Simulation summary

| crystal | symmetry | case | method | remark | result |
|---|---|---|---|---|---|
| trigonal ordered W0.5Mo0.5S1.5Te0.5 | P3m1 | neutral S-on-Mo antisite defect (S_Mo) (site 1 of 2), 36-atom cell, from the pure elements | r2SCAN | doubtful: it includes the strain energy of another functional's geometry | energy of formation 6.44 eV |
| (101)-oriented L10 NiFe surface | P4/mmm | 4.1 Å film | PBE | - | N(E) within ~0.2 eV of E_F 1.124 states/eV per atom; electron spin polarization in an energy window around E_F -69.47 %; largest single-site spin moment (m_max) 2.760 μB |
| silica | - | (110) film, about 12 Å thick, with Se for the outermost O | HSE06@PBE | - | computed electronic band gap 3.83 eV |
| monoclinic ordered WS1.5Se0.5 | P2_1/m | sheet, 1 layer | TPSS | doubtful | VBM depth below vacuum 5.36 eV |
| cubic Ru3Sb | Pm-3m | - | PBE | - | N(E) within ~0.2 eV of E_F 1.683 states/eV per atom |
| TiMoC | P3m1 | neutral Ti interstitial, 27-atom cell, from the pure elements | WC | doubtful: it includes the strain energy of another functional's geometry | energy of formation 5.26 eV |
| rutile VO2 | P42/mnm | (001) surface, 4.2 Å film | PBEsol | - | surface formation energy 1.64 J/m^2 |
| trigonal ordered WS0.75Se1.25 | P3m1 | neutral vacant W site (Va_W) (site 1 of 4), 36-atom cell, from the pure elements | MACE-MPA-0+D3(BJ) (machine-learned potential) | - | energy of formation 3.70 eV |